Calculations on SSe2Zn3 (space group #146) with r²SCAN yield a mean atomic volume of 22 Å³ per atom.
With r²SCAN, we obtain for Cd2CsKN4Y2 (space group #121) a mean atomic volume of 24 Å³ per atom.